DFT results

a single In adatom at an A step (with a square microfacet) of Pd(111) / transition-state theory on r2SCAN+rVV10 with PBEsol's prefactor (remark: this method missed its lab check on barriers; the slab's magnetism may be an artefact; only a scale, as the barrier is under 3 kT) / rate per path of hopping on the terrace (100 °C): 8.1e+10 s⁻¹ / rate per path of hopping on the terrace (250 °C): 1.8e+11 s⁻¹ / rate per path of hopping on the terrace (400 °C): 2.9e+11 s⁻¹
isolated Ta(ads) at step B (triangular microfacet) of Zn(0001) / transition-state theory on PBEsol (remark: the same calculation in r2SCAN+rVV10 missed its lab check on barriers; the prefactor is assumed, and may be tenfold off) / rate per path of hopping on the terrace (25 °C): 3.2e-06 s⁻¹ / rate per path of hopping on the terrace (100 °C): 0.019 s⁻¹ / rate per path of hopping on the terrace (250 °C): 410 s⁻¹ / rate per path of hopping on the terrace (400 °C): 110000 s⁻¹
isolated Pt(ads) at step B (triangular microfacet) of Au(111) / transition-state theory on r2SCAN+rVV10 (remark: this method missed its lab check on barriers; the adatom is metastable, as it's lower once it enters or rearranges the surface; only a scale, as the barrier is under 3 kT) / rate per path of hopping on the terrace (250 °C): 1.1e+11 s⁻¹ / rate per path of hopping on the terrace (400 °C): 2e+11 s⁻¹